Computed values

compound & space group & functional & elastic constant (C11) [GPa] & elastic constant (C12) [GPa] & elastic constant (C13) [GPa] & elastic constant (C33) [GPa] & elastic constant (C44) [GPa] \\
\hline
YPt3Zn2 & P6/mmm & r2SCAN & 278 & 96.9 & 110 & 294 & 63.6 \\